DFT results

| Formula | Symmetry | Case | Theory | Remark | Result |
|---|---|---|---|---|---|
| Tl₂CS | R-3m, no. 166 | on the lattice of In2CS | RPBE | - | DOS at EF 0.446 states/eV per atom; mean carrier speed at the Fermi energy 7.086 10⁵ m/s |
| VNbN₂ | P-6m2, no. 187 | - | PBEsol | - | DOS at EF 0.307 states/eV per atom; mean carrier speed at the Fermi energy 3.240 10⁵ m/s |
| ordered Si₀.₅Ge₀.₅ | P6₃/mmc, no. 194 | - | GFN1-xTB (tight binding) | - | DOS at EF 0.498 states/eV per atom; mean carrier speed at the Fermi energy 6.114 10⁵ m/s; shear modulus (VRH average) 35.72 GPa; Young's modulus E in the Hill approximation 96.20 GPa; energy per atom referenced to the Pmma structure 386.5 meV per atom |
| platinum silicide | P4/nmm, no. 129 | - | PBE | - | DOS at EF 0.119 states/eV per atom |
| Pd₃Cd₃Sb₂ | Pm, no. 6 | +3% biaxial strain in the (010) plane | LDA | - | DOS at EF 0.419 states/eV per atom; E(ε) − E(0) 9.879 meV per atom; mean in-plane stress (negative in compression) 2.497 GPa |
| Zr4In2BO | P-3m1 | on the lattice of Ti4In2BO | AM05 | - | DOS at EF 0.491 states/eV per atom |
| GaAlNSb | Pmm2 | - | TPSS | - | DOS at EF 0.309 states/eV per atom; mean carrier speed at the Fermi energy 7.836 10⁵ m/s |
| TiC | Fm-3m | on the lattice of VC | r2SCAN | - | DOS at EF 0.124 states/eV per atom |
| δ′-dititanium nitride | - | +1.5% biaxial strain in the (001) plane | optB88-vdW | - | DOS at EF 0.467 states/eV per atom |
| TiTaAl₆ | P4/mmm, no. 123 | - | PBE | - | DOS at EF 0.266 states/eV per atom |
| Ge₂SbGaTe₅ | P3m1, no. 156 | - | r2SCAN | doubtful | DOS at EF 0.254 states/eV per atom |
| Si₂GeC | P6₃mc, no. 186 | - | GFN1-xTB (tight binding) | - | DOS at EF 0.054 states/eV per atom |